Calculated properties

gaseous ZrCp(NH2), name: amido(cyclopentadienyl)zirconium
functional: G0W0@ωB97X-D3(BJ)//ωB97X-D3(BJ)
remark: not checked against measurements
ionization energy of occupied level 13, counted from the highest, degenerate levels grouped: 18.0 eV
ionization energy of occupied level 14, counted from the highest, degenerate levels grouped: 22.5 eV
ionization energy of occupied level 15, counted from the highest, degenerate levels grouped: 24.9 eV
ionization energy of occupied level 16, counted from the highest, degenerate levels grouped: 26.8 eV
ionization energy of occupied level 17, counted from the highest, degenerate levels grouped: 34.9 eV
ionization energy of occupied level 18, counted from the highest, degenerate levels grouped: 35.9 eV

gaseous MoCl(OMe), name: chloro(methoxo)molybdenum
functional: G0W0@ωB97X-D3(BJ)//ωB97X-D3(BJ)
remark: not checked against measurements
ionization energy of occupied level 13, counted from the highest, degenerate levels grouped: 15.8 eV
ionization energy of occupied level 14, counted from the highest, degenerate levels grouped: 16.1 eV
ionization energy of occupied level 15, counted from the highest, degenerate levels grouped: 22.3 eV
ionization energy of occupied level 16, counted from the highest, degenerate levels grouped: 23.8 eV
ionization energy of occupied level 17, counted from the highest, degenerate levels grouped: 30.5 eV

gaseous Sc(vinyl)Cl2, name: dichloro(vinyl)scandium
functional: G0W0@ωB97X-D3(BJ)//ωB97X-D3(BJ)
remark: not checked against measurements
ionization energy of occupied level 13, counted from the highest, degenerate levels grouped: 39.7 eV

gaseous WO2Br2, name: dibromodioxotungsten
functional: G0W0@ωB97X-D3(BJ)//ωB97X-D3(BJ)
remark: not checked against measurements
ionization energy of occupied level 13, counted from the highest, degenerate levels grouped: 24.8 eV
ionization energy of occupied level 14, counted from the highest, degenerate levels grouped: 28.9 eV

gaseous SiCl3(StBu), name: (tert-butanethiolato)trichlorosilane
functional: G0W0@ωB97X-D3(BJ)//ωB97X-D3(BJ)
ionization energy of occupied level 13, counted from the highest, degenerate levels grouped: 15.7 eV
ionization energy of occupied level 14, counted from the highest, degenerate levels grouped: 16.0 eV
ionization energy of occupied level 15, counted from the highest, degenerate levels grouped: 17.3 eV
ionization energy of occupied level 16, counted from the highest, degenerate levels grouped: 18.7 eV

gaseous InMe(SMe), name: (methanethiolato)(methyl)indium
functional: G0W0@ωB97X-D3(BJ)//ωB97X-D3(BJ)
remark: not checked against measurements
ionization energy of occupied level 13, counted from the highest, degenerate levels grouped: 23.8 eV
ionization energy of occupied level 14, counted from the highest, degenerate levels grouped: 24.2 eV
ionization energy of occupied level 15, counted from the highest, degenerate levels grouped: 24.3 eV

gaseous TiCpCl3, name: trichloro(cyclopentadienyl)titanium
functional: G0W0@ωB97X-D3(BJ)//ωB97X-D3(BJ)
remark: not checked against measurements
ionization energy of occupied level 13, counted from the highest, degenerate levels grouped: 24.2 eV
ionization energy of occupied level 14, counted from the highest, degenerate levels grouped: 28.3 eV

gaseous SiCl2(thf), name: dichloro(tetrahydrofuran)silicon
functional: G0W0@ωB97X-D3(BJ)//ωB97X-D3(BJ)
ionization energy of occupied level 13, counted from the highest, degenerate levels grouped: 16.0 eV
ionization energy of occupied level 14, counted from the highest, degenerate levels grouped: 16.4 eV
ionization energy of occupied level 15, counted from the highest, degenerate levels grouped: 18.2 eV
ionization energy of occupied level 16, counted from the highest, degenerate levels grouped: 18.7 eV